DFT results

monoclinic O8Si3Sn in C2, monoclinic by GGA-PBE → harmonic average of the effective mass of holes over crystal directions 3.769 m_e
triclinic vanadyl arsenate (VAsO5) in P-1, triclinic by PBE+D3(BJ) (remark: doubtful) → harmonic average of the effective mass of holes over crystal directions 7.229 m_e
rhombohedral Al2In3N5 in R3m, rhombohedral, in the In3Ga2N5 lattice by GGA-PBE → harmonic average of the effective mass of holes over crystal directions 0.184 m_e
trigonal C8Si7Ti in P3m1, trigonal by GLLB-SC → harmonic average of the effective mass of holes over crystal directions 0.831 m_e
S5Se3Zr4, freestanding sheet by GFN1-xTB (tight binding) → harmonic average of the effective mass of holes over crystal directions 0.561 m_e
orthorhombic Al3As4B in Amm2, orthorhombic, biaxial ε∥ = +1.5%, (100) plane by GLLB-SC → harmonic average of the effective mass of holes over crystal directions 0.208 m_e
hexagonal La2O3 in P-3m1, +1.5% biaxial strain in the (10-10) plane by WC → harmonic average of the effective mass of holes over crystal directions 1.466 m_e
orthorhombic CdTe3Zn2 in Cmc21, orthorhombic by PBEsol+D3(BJ) → harmonic average of the effective mass of holes over crystal directions 0.194 m_e